PBEsol+DMFT at 600 K run on hexagonal MoN (P63/mmc) finished: proportion of states on the magnetic ions at the poorer edge of the DMFT band gap, defined as 0 if the gap is absent or set by a broad band = 0.00 %
r²SCAN run on CaFeOSe (Cmc21) finished: ρ = 4.22 g/cc, formation energy with respect to competing phases = 45 meV atom⁻¹, cohesion energy = 4.86 eV/atom
r²SCAN run on Mg2Zn3Sn6 (Cmcm), (101) surface (remark: perhaps lowered by a distortion) finished: surface formation energy = 0.40 J m⁻²
r2SCAN+rVV10 run on tetragonal Ga2Te5(101) surface (I4/m) finished: surface formation energy = 0.43 J m⁻²